Within HSE06-D3(BJ)//r²SCAN+rVV10, the reaction In(CH3)3(g) → In(CH3)2* + CH3* (dissociative adsorption; In(CH3)2 goes to the P atom and CH3 to the In atom) at two bonded surface atoms (bare In and bare P) on clean InP(110) (1.47 nm² cell) (remark: r2SCAN+rVV10 missed its lab check on barriers; a barrierless path may exist; a lower path may exist; other bonds change too) is found to have an E_a from the initial state of the path of 0.53 eV, a transition-state energy relative to the separated reactants of -1.04 eV and an energy barrier in the reverse direction of 0.65 eV.
The reaction N-AlMe(OiPr)* + NH2 → N-Al(OiPr)(CH2)* + NH3 (hydrogen abstraction by a radical; following N-H* + AlMe2(OiPr) → N-AlMe(OiPr)* + CH4; the grafted Al is bonded to one N and one NH2 of the surface) on AlN(10-10), with one NH2 on each top Al and one H on each top N (0.93 nm² cell) was studied in rev-vdW-DF2//r²SCAN+rVV10 (remark: not checked against measurements), where its barrier height ΔE‡ referenced to the adsorbed reactant state equals 0.27 eV.
Within HSE06-D3(BJ)//r²SCAN+rVV10, the reaction Y-O-H* + AlMe3 → Y-O-AlMe2* + CH4 (next cycle's ligand exchange; following O-H* + YCp3 → O-Y(C5H5)2* + CpH and then O-Y(C5H5)2* + H2O → O-Y(C5H5)(OH)* + CpH and then O-Y(C5H5)(OH)* + H2O → O-Y(OH)2* + CpH; the grafted Y is bonded to three O and one OH of the surface) on α-cristobalite SiO2(101) with 4.9 single silanols per nm² (1.63 nm² cell) (remark: r2SCAN+rVV10 missed its lab check on barriers; a surface group had already gained or lost an atom, unlike in the equation; the starting fragment isn't quite the equation's) is found to have a barrier height ΔE‡ referenced to the adsorbed reactant state of 1.20 eV, a transition-state energy relative to the separated reactants of -0.83 eV and a backward activation energy from the adsorbed product complex of 1.71 eV.
The etch step *Ru + *F → RuF(g) (the Ru is an adatom, and takes F from the terrace) on F-covered Ru(10-10) (1.1 F atoms per nm² on the terrace) (cell area 0.92 nm²) was studied in rev-vdW-DF2//r²SCAN+rVV10 (remark: not checked against measurements; its electronic state is in doubt; r2SCAN+rVV10's magnetism here may be an artefact; the saddle may be that of another motion), where its activation energy equals 0.18 eV and its backward barrier from the adsorbed product state equals 0.04 eV.
Within RPBE//r²SCAN+rVV10, the reaction C3H7* → H* + C3H6(g) (β-hydride elimination; the group's β H atom goes to the Ge atom that bore the alkyl) at the two atoms of one dimer (Ge-C3H7 and Ge-H) on otherwise H-saturated Ge(001)(2×1) (surface supercell of 2.56 nm²) (remark: not checked against measurements) is found to have an activation energy of 3.02 eV and a backward barrier from the adsorbed products of 1.91 eV.
Within RPBE//r²SCAN+rVV10, the etch step *NH + HI(g) → I (on 1 Ga) + *NH-H (HI splitting its H-I bond) on GaN(10-10) surface with one terminal Ga-F bond per top-layer Ga and one terminal N-H bond per top-layer N (in-plane cell area of 0.99 nm²) (remark: not checked against measurements) is found to have a ΔE‡ relative to the adsorbed reactants of 2.25 eV, a transition-state energy relative to the separated reactants of 2.28 eV, a back-reaction barrier of 0.58 eV and an overall reaction barrier, taken as the greatest climb from any state to one after it of 2.28 eV.
Within HSE06-D3(BJ)//r²SCAN+rVV10 with a CCSD(T) cluster correction, the etch step (*Si)GeCl3 + Cl(g) → *Si• + GeCl4(g) (Cl• breaking the last Ge-Si back bond, from the Ge side; once the site has reacted with 2 Cl2) on Si0.5Ge0.5(100) (2×1) reconstruction with one Cl on each atom of the dimers (initial first coordination shell of one Ge: Cl at 2.17, 2.17, 2.17 Å and Si at 2.52 Å, in-plane cell area 1.22 nm²) (remark: this method missed its lab check on barriers; includes the strain of a crowded layer; one random arrangement of the alloy; semilocal DFT tends to lower or remove radicals' barriers) is found to have an intrinsic barrier from the adsorbed state of 0.60 eV and an overall barrier height with desorption, max(E_j − E_i) for state j after state i of 0.60 eV.
The etch step F(g) → F (on the site's own Si), with none of the surface's bonds parted (the first reaction of F• near the Si-Si back bond of (*Si)3SiBr) on Si(111) with a full layer of Br, one on each top Si atom (cell area 1.15 nm²) was studied in RPBE//r²SCAN+rVV10 (remark: r2SCAN+rVV10 missed its lab check on barriers; a barrierless path may exist; another bond may react more easily; its electronic state is in doubt; semilocal DFT tends to lower or remove radicals' barriers; the etchant has already bound at the start; the saddle may be that of another motion), where its activation barrier relative to the initial state equals 0.19 eV and its transition-state energy relative to the separated reactants equals -1.95 eV.
The ligand transfer F* + Hhfac → hfac* + HF, which hands hfac to the added Al atom (originally bonded to 5 F) on α-AlF3(01-12) with one added AlF3 unit (1.92 nm² cell) was studied in r²SCAN+rVV10 (remark: this method missed its lab check on barriers; a higher saddle may lie on the way; a lower path may exist; the barrier may be largely the molecule's release from another site), where its intrinsic barrier from the adsorbed state equals 2.15 eV, its transition-state energy relative to the separated reactants equals 0.26 eV and its backward barrier from the adsorbed product state equals 0.09 eV.
Within ωB97M-V//r²SCAN+rVV10, the ligand transfer F* + SiBr4 → Br* + SiFBr3, which hands Br to a top Al atom (originally bonded to 4 F and 2 O) on AlOF in amorphous form (cell area 1.39 nm²) (remark: r2SCAN+rVV10 missed its lab check on barriers; a lower path may exist; one site of one small amorphous model; the barrier may be largely the molecule's release from another site; the starting site has a lower form) is found to have an intrinsic barrier from the adsorbed state of 1.34 eV, a transition-state energy relative to the separated reactants of 0.66 eV and a backward barrier from the adsorbed product state of 0.79 eV.
The reaction O-H* + InMe3 → O-InMe2* + CH4 (first ligand exchange) on hydroxylated m-HfO2 ((-111)) with surface densities of 2.3 terminal OH, 2.3 bridging OH and 2.3 H2O per nm² (surface supercell of 1.31 nm²) was studied in RPBE//r²SCAN+rVV10 (remark: r2SCAN+rVV10 missed its lab check on barriers; other bonds change too), where its forward reaction barrier from the adsorbed state equals 0.51 eV and its overall kinetic barrier for reaction and desorption (largest cumulative climb between any state and a later one) equals 0.85 eV.
Within RPBE//r²SCAN+rVV10, the etch step (*N)SiF3 + HF(g) → *NH + SiF4(g) (HF breaking the last Si-N back bond; once the site has reacted with 2 HF; the site also has a dative bond to *NH2) on amorphous Si3N4 substrate covered with NH2 at 4.3 per nm² and NH at 4.3 per nm² (attack on the 1.73 Å bond of Si, initially 1.61, 1.61 and 1.63 Å from its three F neighbours and 1.73 and 2.15 Å from its two N neighbours, 1.16 nm² slab cell) (remark: r2SCAN+rVV10 missed its lab check on barriers; a barrierless path may exist; its edge-sharing tetrahedra may be unusually reactive; one patch of a glass that a learned potential made; one site of one small amorphous model; the saddle covers only part of the step; the surface is metastable, as it has a lower form) is found to have a ΔE‡ relative to the adsorbed reactants of 1.53 eV, a transition-state energy relative to the separated reactants of 1.01 eV and a backward barrier from the surface-bound products of 1.98 eV.